Calculated properties

Task: estimate the r2SCAN meta-GGA result for an O atom (bonded to 1 In and 2 Ga; 2.91 Å from the defect) at interstitial H (charge +1; as a hydroxyl; nearest metals Zn at 2.4 Å, In at 2.5 Å, In at 2.7 Å, In at 2.7 Å and Zn at 3.6 Å) in low-density non-crystalline InGaZnO4 (mass density 5.24 g/cm³) (remark: not checked against measurements; a learned potential made the glass; without the cell's charged background, about 0.2 eV higher per unit of positive charge; with the core hole its sign may differ).
Answer: initial-state O 1s binding-energy shift (relative to its element's mean in the defect-free film) 0.48 eV and initial-state O 1s binding-energy shift (relative to the same atom without the defect) 0.01 eV